{"formula": "non-crystalline Ru45Al30N25", "case": "melt-quenched", "xc": "PBEsol", "remark": "its elements have begun to separate, so it may depend on the cell's size; not fully relaxed; a learned potential made the glass", "typical nearest N–N distance [angstrom]": 2.75, "typical N→Al NN distance [angstrom]": 1.88, "typical N→Ru NN distance [angstrom]": 2.07, "typical nearest Al–Al distance [angstrom]": 2.74, "typical Al→Ru NN distance [angstrom]": 2.55, "typical nearest Ru–Ru distance [angstrom]": 2.52}